Computed values

| compound | symmetry | system | theory | density of states within about 0.2 eV of the Fermi level [states/eV per atom] | spin polarisation near the Fermi level [%] | largest spin moment on one atom [μB] |
|---|---|---|---|---|---|---|
| WFePt2 | P4/mmm | (110) surface, 5.8 Å film | PBEsol | 0.916 | -33.78 | 3.115 |